Simulation summary

adsorbed RhF6 on Al/Rh-terminated RhAl(110) | r²SCAN+rVV10//rev-vdW-DF2 (remark: the same calculation in rev-vdW-DF2 missed its lab check; some starts fell apart, so it may be short-lived) | adsorption energy (negative if bound) -6.00 eV | formation energy (against Rh(s), HF(g) and H2(g)) 1.31 eV
Ga substituting for one Si atom at a depth of 0.5 Å in Si-terminated tetragonal WSi2(112) | BEEF-vdW on rescaled rev-vdW-DF2 geometries (remark: the same calculation in rev-vdW-DF2 missed its lab check on pure metals) | substitution energy (Ga taken from gaseous GaH3 minus 3/2 H2, Si returned to solid Si) -1.32 eV | segregation energy (from the like site 4.4 Å deep, negative if this site is favored) -0.70 eV
single substitutional Sn impurity in the surface plane of Rh(111) | rev-vdW-DF2 (remark: this method missed its lab check on pure metals) | substitution energy (Sn taken from solid α-Sn, Rh returned to solid Rh) -1.97 eV | segregation energy (from the like site 4.3 Å deep, negative if this site is favored) -1.56 eV
InGaZnO4 with an amorphous structure, Ga atom (bonded to 4 O; 3.96 Å from the defect) at interstitial H (charge +1; as a hydroxyl; nearest metals In at 2.4 Å, Zn at 2.5 Å, Zn at 2.6 Å, In at 2.6 Å and Ga at 2.7 Å) | LAK on r²SCAN geometries (remark: such values missed their lab check; a learned potential made the glass) | quadrupole coupling C_Q of ⁷¹Ga -19.4 MHz